First-principles data

Crystal	Symmetry	System	lab value	Method	Energy of formation [eV/atom]
Y3ZrPd12	P4/mmm	-	-	r²SCAN	-0.88
CuCd2(PO4)2	P-1, triclinic	-	-	r²SCAN+U	-2.03
Rb6Si10O23	Amm2	-	-	r²SCANh	-2.85
SrIn2Bi2	P63/mmc	-	-	r²SCAN+rVV10	-0.47
MgPd4	I4/m, tetragonal	-	-	r²SCAN	-0.39
SrMg2Zn3	P6/mmm, hexagonal	-	-	r²SCAN	-0.15
Mg2Ni3Zn	P63/mmc, hexagonal	-	-	r²SCAN	-0.21
MnP-type CrP	-	spin-unpolarized	CrP (Pnma): formation enthalpy -106.7 kJ/mol (298 K, relative to red phosphorus)	r²SCAN	-0.43
Sr3Al2Sn4	C2/m	-	-	r²SCAN	-0.55
AlHf3N2	P63/mmc, hexagonal	-	-	r²SCAN	-1.41
Nb3WSe8	Pm, monoclinic	-	-	optB86b-vdW	-0.79
B20 NiSi	P213	-	NiSi (Pnma): formation enthalpy -86.1 kJ/mol (298 K)	GGA-PBEsol	-0.50
AlSi3C3N	Pm, monoclinic	-	-	SCAN	-0.57
Sc3AlB4	P-6m2, hexagonal	-	-	r²SCAN	-0.73
CuRuO4	Cmmm, orthorhombic	-	-	HSE06	-0.60
ZrMnSi2	Immm, orthorhombic	-	-	GGA-PBEsol	-0.77
Zr8C5	R-3m, rhombohedral	-	-	r²SCAN	-0.83
In2Si2O7	C2/m, monoclinic	-	-	PBE0	-2.37
GdPd2Si	Pnma, orthorhombic	-	-	r²SCAN	-0.96
Ca2NiPd2	Immm, orthorhombic	-	-	r²SCAN	-0.50
Mg2CdSeS2	Cmc21	-	-	r²SCAN	-1.33
BaFe2O4	Cmc21, orthorhombic	-	-	r²SCAN	-2.18
ordered CuAlTe0.5Se1.5	C2, monoclinic	-	-	HSE06	-0.72
TiV3	Fm-3m, cubic	-	-	r²SCAN	0.01
SrAg2Sn2	I4/mmm, tetragonal	-	-	r²SCAN+rVV10	-0.39
Ba2Sn3O8	C2/m, monoclinic	-	-	r²SCAN0	-2.27
Ho4RhIn	F-43m, cubic	-	-	r²SCAN	-0.65
Ti2Si3	Fmmm, orthorhombic	-	-	r²SCAN	-0.55
Ag3NbTe4	P-43m	-	-	r²SCAN+rVV10	-0.25
Ti5CN4	R-3m, rhombohedral	-	-	r²SCAN	-1.77
MoPt3	Pmmn, orthorhombic	-	-	r²SCAN	-0.30
Li5Ni2(PO4)3	P21/m	-	-	r²SCAN+U	-2.28